Calculated properties

We ran HSE06-D3(BJ)//r²SCAN+rVV10 on dichlorodimethylsilane adsorbed on amorphous SiO2 with 4.1 OH per nm² (1.45 nm² cell) (remark: not checked against measurements; one patch of a glass that a learned potential made; the slab has a lower form) and found that its energy of molecular adsorption, with negative values meaning bound is -0.93 eV.